Within DFT (PBEsol), hcp copper (under biaxial strain of +2% in the (0001) plane, other dimensions fixed) (remark: doubtful) is found to have an E_strained − E_unstrained of 9.991 meV per atom.
wurtzite SiGe (P63mc) (+3% biaxial strain in the (0001) plane) was studied in GFN1-xTB (tight binding), where its E_strained − E_unstrained equals 19.65 meV per atom and its half-trace of the in-plane stress tensor (compression negative) equals 4.251 GPa.